Calculated properties

Formula, Space group, Theory, Result
C15H15NO4S, P-1, r2SCAN+rVV10, quadrupole coupling size (S) 13.3 MHz; highest NQR line (S) 6.67 MHz
AuSn4SeS2, P2/m, DFT-r2SCAN, colour CIELAB (L*) 80; colour CIELAB (a*) 2; colour CIELAB (b*) -2; colour CIELAB (C*) 3
Sr2CaSn6, C2/m, DFT-r2SCAN, quadrupole coupling size (Ca) 0.680 MHz; highest NQR line (Ca) 0.135 MHz
TiTaO4, I41md, r2SCAN+U shifted to the HSE06 gap, calculated onset above band gap 0.35 eV; onset of direct absorption at 10 per μm 2.99 eV; direct absorption at 589 nm 0.029 per μm; efficiency of an ideal solar cell 0.5 μm thick by direct absorption 12.6 %
Cs4EuSn3Se9, R3, r2SCAN+rVV10, calculated band gap 0.18 eV
Ca3Au3Al8, C2/m, DFT-r2SCAN, reflectance (450 nm) 60 %; reflectance (550 nm) 59 %; reflectance (633 nm) 60 %; reflectance (650 nm) 60 %
Mg8RhZn2, C2/m, DFT-r2SCAN, width of hyperbolic range 0.00 eV; mean interband ε2 from 800 to 2500 nm 42
BiMgGaS4, Imma, DFT-r2SCAN, "electrons per atom (filled shells, Bi 6s) 2.0; band centre from the valence band top (filled shells, Bi 6s) -10.04 eV; electrons per atom (filled shells, Bi 6p) 2.2; electrons per atom (filled shells, Ga 4s) 1.0; band centre from the valence band top (filled shells, Ga 4s) -8.24 eV; electrons per atom (filled shells, Ga 4p) 1.6"
NdMgNi4, F-43m, DFT-r2SCAN, interband ε2 (3 eV) 11; interband ε2 (5 eV) 9.9
Zr5O2N5, C2/m, DFT-r2SCAN, shear modulus 128 GPa; Young's modulus 326 GPa; Poisson ratio 0.27; density 6.45 g/cm³; hydrostatic bulk modulus 237 GPa; universal anisotropy index 0.78
Sr5Mn2N6, C2/c, DFT-r2SCAN, elastic constant (C46) -7.0 GPa
Ag2Ga2Te3Se, C2, r2SCAN + spin-orbit coupling, r2SCAN gap with the coupling 0.66 eV
La2Pt6P, C2/m, DFT-r2SCAN, mean Bader charge (La) 1.66 e; mean Bader charge (Pt) -0.56 e; mean Bader charge (P) 0.04 e
Ni2(O3)(SO4), Pmn21, r2SCAN+U shifted to the HSE06 gap, onset of direct absorption at 1 per μm 4.22 eV; calculated onset above band gap 0.17 eV; onset of direct absorption at 10 per μm 4.23 eV; direct absorption at 589 nm 0.00 per μm; efficiency of an ideal solar cell 0.5 μm thick by direct absorption 0.0 %
AgNiS4, P2/c, DFT-r2SCAN, states at the Fermi level 0.70 per eV per atom
Mg16FeAl12, R3m, DFT-r2SCAN, formation energy 0.01 eV/atom